First-principles data

| crystal | space group | method | remark | reaction energy for loss of iodine as a solid [eV per atom] |
|---|---|---|---|---|
| Ac3Te2I5 | P21/m | r²SCAN+D4 | the crystal is unstable | 1.07 |
| RhTe6I3 | R-3c | r²SCAN+D4 | - | 0.31 |